Calculated properties

r²SCAN run on Ca4Bi6O13 in Amm2 finished: energy of formation = -2.0 eV per atom
Boltzmann equation in PET-MAD, on a structure that the potential relaxed and DFT didn't run on Cs3ScTe3 in Cmce, temperature: 300 finished: mean lattice thermal conductivity at 300 K by the Boltzmann equation in a learned potential = 0.21 W/(m K), lattice thermal conductivity in its best direction at 300 K by the Boltzmann equation in a learned potential = 0.26 W/(m K), lattice thermal conductivity in its worst direction at 300 K by the Boltzmann equation in a learned potential = 0.17 W/(m K), ratio of the best direction's lattice thermal conductivity to the worst's at 300 K by the Boltzmann equation in a learned potential = 1.47, mean lattice thermal conductivity with one isotope of each element at 300 K by the Boltzmann equation in a learned potential = 0.21 W/(m K), mean width of the phonons, as a share of their frequency, at 300 K by the Boltzmann equation in a learned potential = 6.58 %
isotropic Eliashberg theory in r²SCAN run on rock-salt indium monoarsenide in Fm-3m finished: superconducting temperature by isotropic Eliashberg theory = 8.2 K
r²SCAN run on CrSi2O5 in Pnma finished: density = 2.24 g/cm³, energy above competing phases = 73 meV/atom, cohesive energy = 6.08 eV/atom
r²SCAN run on BaHgSn in P63/mmc, (10-12) surface finished: work function = 3.3 eV
r²SCAN+U run on Co2MnGa2O8 in C2/m finished: calculated least direct gap = 1.84 eV, calculated band gap with spin-orbit coupling = 1.69 eV
Boltzmann equation in r²SCAN run on MnGe2O6 in Pnnm, temperature: 300, grain: 20 (remark: without scattering by spins) finished: mean lattice thermal conductivity at 300 K by the Boltzmann equation in r2SCAN = 36.14 W/(m K), lattice thermal conductivity in its worst direction at 300 K by the Boltzmann equation in r2SCAN = 24.14 W/(m K), ratio of the best direction's lattice thermal conductivity to the worst's at 300 K by the Boltzmann equation in r2SCAN = 2.27, mean lattice thermal conductivity in r2SCAN at 300 K in grains of 20 nm = 10.7 W/(m K)
r²SCAN with independent particles and HSE06's gap, where absorption reaches 1 per μm run on Bi2HfTiO7 in Imma finished: photon energy at which absorption reaches 1 per μm = 3.94 eV
r²SCAN+rVV10 run on ZnCo2Se4 in C2/m finished: bulk modulus = 81 GPa
r²SCAN run on orthorhombic zinc silicon nitride finished: density = 4.91 g/cm³, energy above competing phases = -206 meV/atom, cohesive energy = 4.90 eV/atom
r²SCANh run on SrGa2As2O in R3m finished: calculated least direct gap = 1.89 eV, calculated band gap with spin-orbit coupling = 1.79 eV, density = 5.11 g/cm³, energy above competing phases = 10 meV/atom
r²SCAN run on Na7Sr8Mg9 in P-3m1 finished: bulk modulus = 17 GPa